Calculated properties

formula  space group  case  method  remark  result
ScPt₂  Fddd  zinc on the platinum site (next to 6 Pt and 6 Sc), substituted fraction x = 1/16  r2SCAN  -  D(E) averaged from about 0.4 eV below to about 0.4 eV above EF 0.257 states/eV per atom
V₂PdAuS₄  P3̄m1  -  MN15-L  -  D(E) averaged from about 0.4 eV below to about 0.4 eV above EF 0.335 states/eV per atom
La₂Ir₄InGa₃  P4̄m2  lead on the indium site, substituted fraction x = 1/4  HISS  -  D(E) averaged from about 0.4 eV below to about 0.4 eV above EF 0.339 states/eV per atom
NdBi₂O₄I  P4/mmm  cerium on the neodymium site, substituted fraction x = 1/4  PBEsol  -  D(E) averaged from about 0.4 eV below to about 0.4 eV above EF 0.771 states/eV per atom; spin polarisation in the vicinity of the Fermi level 78.41 %; net spin magnetic moment per cell 9.584 μB; maximum site-projected spin moment 2.936 μB
Ba₂Ga₃Al₄Ge  P4̄m2  neutral gallium self-interstitial, 40 atoms per supercell  HSE06  -  D(E) averaged from about 0.4 eV below to about 0.4 eV above EF 0.240 states/eV per atom
V₂MoAl  P4₂/mmc  tungsten on the molybdenum site, doped with 25% tungsten  r2SCAN  -  D(E) averaged from about 0.4 eV below to about 0.4 eV above EF 1.089 states/eV per atom
HfZr2NbN4  I-4m2  neutral Nb-on-Zr antisite (site 1 of 2), 32-atom cell  rMS-RPBEl  -  D(E) averaged from about 0.4 eV below to about 0.4 eV above EF 0.384 states/eV per atom
YIrAl₄Si₂  P4/mmm  silver on the iridium site, substituted fraction x = 1/4  AM05  -  D(E) averaged from about 0.4 eV below to about 0.4 eV above EF 0.340 states/eV per atom
Y4PtGa3  P1  neutral Pt interstitial, 32-atom cell  r2SCAN+SOC  -  D(E) averaged from about 0.4 eV below to about 0.4 eV above EF 0.679 states/eV per atom
Hf₂ZrFe₄Ge₄  C2/m  neutral hafnium on the germanium site (6-fold site), 33 atoms per supercell  r2SCAN+rVV10  doubtful: the cells may differ in a second way, such as a distortion that only some of them made, so their differences needn't come from the stated change  D(E) averaged from about 0.4 eV below to about 0.4 eV above EF 0.550 states/eV per atom; spin polarisation in the vicinity of the Fermi level -32.69 %
Hf₃TiNi₂Si₄  Amm2  -  MS-B86bl  -  D(E) averaged from about 0.4 eV below to about 0.4 eV above EF 0.427 states/eV per atom; Ti₂NiSi₂–Hf₂NiSi₂ mixing energy (P4/mbm endmembers as reference) 0.517 meV atom⁻¹
PtCuAl6  Pmmm  -  HSE06  doubtful  D(E) averaged from about 0.4 eV below to about 0.4 eV above EF 0.316 states/eV per atom